Simulation summary

Crystal & System & Method & Remark & E$_a$ (relative to the adsorbed state) [eV] & E$_{TS}$ relative to separated reactants [eV] & Reverse barrier from the adsorbed products [eV] & Maximum uphill energy along the full pathway through desorption, from any state to any later one [eV] \\
\hline
2×1-reconstructed Ge(100) with each dimer atom terminated by one H & reaction Ge-H* + TiCl4 → Ge-TiCl3* + HCl (ligand exchange on a hydrogen-ended surface), slab model with a 1.28 nm² lateral cell & HSE06-D3(BJ)//r²SCAN+rVV10 with a ωB97M-V cluster correction & not checked against measurements & 1.50 & 0.91 & 0.56 & 1.50 \\